Simulation summary

crystal & system & functional & remark & net GPC (Mo, 100 °C) [atoms/nm²] & net GPC (Mo, 200 °C) [atoms/nm²] & net GPC (Mo, 300 °C) [atoms/nm²] \\
\hline
ABC-type thermal ALD of Mo on Mo(110) (A = Mo(CH$_{2}$CHCH$_{2}$)$_{4}$, B = O$_{2}$, C = NH$_{3}$) & doses: 10 Pa for 2 s then 100 Pa for 10 s then 100 Pa for 10 s, with 5 s purges & a mean-field microkinetic model on optB88-vdW//rev-vdW-DF2 (worse than guessing on published processes) & this model missed its lab check; the precursor already loosens a ligand as it lands; the model has no sink for the precursor's carbon, so any that stays limits growth; saturation is unsure, as dense layers rebuild the surface; no growth of Mo, with solid MoO2 favoured; that may be false, as this functional puts deposition too far uphill & 0.00 & 0.00 & 0.00 \\